Simulation summary

formula; space group; system; theory; result
(010) AgAlSSe surface; Cc; 8.3 Å film; HSE03; theoretical minimum direct band gap 2.670 eV
In2SeS; P63mc; sheet, 2 layers; HSE06@PBE; theoretical band gap 1.86 eV